Calculations on cubic AlC2SnZr6 (space group Fm-3m) (on the lattice of Ti6AlSnC2) with r2SCAN meta-GGA yield an average nearest-neighbor distance of 2.273 Å and a mean Zr-site bond distance (CN = 2) of 2.099 Å.
With r2SCAN meta-GGA, we obtain for monoclinic BaCaCu8P4 (space group C2/m) (+1.5% biaxial strain in the (100) plane, other dimensions held) an average nearest-neighbor distance of 2.433 Å, a shortest Ba nearest-neighbour distance of 3.325 Å and a maximum first-shell bond length around barium of 3.585 Å.
Calculations on monoclinic CCl3F3Ge (space group C2/m) (+3% uniaxial strain along [100], other dimensions held) with HSE06+D3 yield an average nearest-neighbor distance of 1.713 Å, a shortest F nearest-neighbour distance of 1.341 Å and a maximum first-shell bond length around fluorine of 1.344 Å.
Calculations on orthorhombic Al6CuIr2Pt3 (space group Cmmm) (on the lattice of Pt3Ni2CuAl6) with r2SCAN meta-GGA yield an average nearest-neighbor distance of 2.584 Å and a mean Ir-site bond distance (CN = 14) of 2.772 Å.
Calculations on orthorhombic GaNaSe2 (space group Ibam) (on the lattice of AgGaSe2) with r2SCAN+D3(BJ) yield an average nearest-neighbor distance of 2.518 Å and a mean Na-site bond distance (CN = 8) of 2.989 Å.
With r2SCAN meta-GGA, we obtain for orthorhombic Al4CoNi3 (space group Pmmm) (+2% biaxial strain in the (100) plane, other dimensions held) an average nearest-neighbor distance of 2.491 Å, a shortest Al nearest-neighbour distance of 2.484 Å and a maximum first-shell bond length around aluminum of 2.525 Å.
With r2SCAN meta-GGA, we obtain for CdSnTe2 (space group P4/mmm) (on the lattice of PbSnTe2) an average nearest-neighbor distance of 3.226 Å and a mean Cd-site bond distance (CN = 6) of 3.229 Å.
Calculations on HfZrSe6 (space group Pm) (on the lattice of HfZrS6) with r2SCAN+D3(BJ) yield an average nearest-neighbor distance of 2.570 Å and an average distance from the Se site to the atoms in its nearest-neighbour shell of 2.637 Å.